Simulation summary

We ran DFT-HSE06 on Al on Ga's site next to a vacancy of Ga in beta-Ga2O3 (C2/m) (charge -1, spin 1, on the Ga site with 4 O at a mean 1.84 Å and the Ga site with 4 O at a mean 1.84 Å, about C2h symmetry, nucleus: Ga with 4 O at 1.82 to 1.88 Å, 3.23 Å from the atom with the most spin, mean of 4 alike) (remark: the isotropic part lacks core polarization) and found that its isotropic ⁶⁹Ga hyperfine coupling a is -1.57 MHz and its axial ⁶⁹Ga hyperfine coupling b (A∥ = a + 2b) is 0.20 MHz.
When an interstitial Ni atom (Ni(i)) in hexagonal GaN (charge +1, spin 1/2, about Cs symmetry, nucleus: Ga with 4 N at 1.93 to 1.95 Å, 3.84 Å from the atom with the most spin) is calculated with DFT-HSE06 (remark: the isotropic part lacks core polarization), the isotropic ⁶⁹Ga hyperfine coupling a is -13.0 MHz and the axial ⁶⁹Ga hyperfine coupling b (A∥ = a + 2b) is -0.46 MHz.
When Mg on Zn's site next to interstitial O in InGaZnO4 (P2/m) (Ga and Zn ordered in rows, charge +1, spin 1/2, about Cs symmetry, nucleus: Ga with 5 O at 1.86 to 2.21 Å, 3.57 Å from the atom with the most spin, mean of 2 alike) is calculated with PBEsol on HSE06 geometries (remark: the isotropic part lacks core polarization), the isotropic ⁶⁹Ga hyperfine coupling a is -7.73 MHz and the axial ⁶⁹Ga hyperfine coupling b (A∥ = a + 2b) is 0.32 MHz.
When a vacancy of P in zinc-blende GaP (F-43m) (charge +2, spin 1/2, about C3v symmetry, nucleus: Ga with 4 P at 2.35 to 2.39 Å, 3.66 Å from the atom with the most spin, mean of 3 alike) is calculated with DFT-HSE06 (remark: this charge is never the stable one; the isotropic part lacks core polarization), the isotropic ⁶⁹Ga hyperfine coupling a is 13.9 MHz and the axial ⁶⁹Ga hyperfine coupling b (A∥ = a + 2b) is 1.45 MHz.
We ran r2SCAN on HSE06 geometries on a vacancy on the Ga sublattice (V(Ga)) in ZB GaAs (charge -2, spin 1/2, about C3v symmetry, nucleus: Ga with 4 As at 2.45 to 2.46 Å, 4.73 Å from the atom with the most spin, mean of 3 alike) (remark: sensitive to the k-mesh; the isotropic part lacks core polarization; in a test radical the isotropic part was over 25% off the all-electron value) and found that its isotropic ⁶⁹Ga hyperfine coupling a is -10.8 MHz and its axial ⁶⁹Ga hyperfine coupling b (A∥ = a + 2b) is -0.34 MHz.